Calculated properties

Formula	Space group	System	Method	Result
SrIn2O4	Pnma	(100) surface	r2SCAN	surface energy 1.2 J/m2
NaGeIO6	P312	-	r2SCAN	bulk modulus 72 GPa
Au2PtLa	C2/c, monoclinic	(11-1) facet	r2SCAN	work function 2.6 eV
Hf7Ca2O16	R-3, rhombohedral	-	Meep, on r²SCAN with the gap of HSE06	wire-grid extinction ratio at 193 nm 2.8 dB; wire-grid transmittance at 193 nm 75 %
In2ZnGeN4	Pmn21, orthorhombic	temperature: 300	Boltzmann equation in r²SCAN	mean lattice thermal conductivity at 300 K by the Boltzmann equation in r2SCAN 33.60 W/(m K); lattice thermal conductivity in its worst direction at 300 K by the Boltzmann equation in r2SCAN 31.81 W/(m K); ratio of the best direction's lattice thermal conductivity to the worst's at 300 K by the Boltzmann equation in r2SCAN 1.16; mean width of the phonons, as a share of their frequency, at 300 K by the Boltzmann equation in r2SCAN 0.71 %; share of the lattice thermal conductivity that is tunnelling between modes at 300 K by the Boltzmann equation in r2SCAN 0.40 %
Mn9Zn3O16	P-4m2, tetragonal	-	r2SCAN	bulk modulus 153 GPa
Tl2PtCl6	Fm-3m	-	HSE06	complexity factor of the electrons in HSE06 2.8; electron mass in HSE06, in the lightest direction 0.634 mₑ; electron mass in HSE06, in the heaviest direction 0.63 mₑ; least vertical distance from the electrons' band to the next, near its edge, in HSE06 1 eV; assured complexity factor of the electrons in HSE06 2.8; assured density-of-states mass of the electrons in HSE06 1.27 mₑ
Zn2SiS4	I-42m, tetragonal	-	HSE06	computed least direct gap 4.38 eV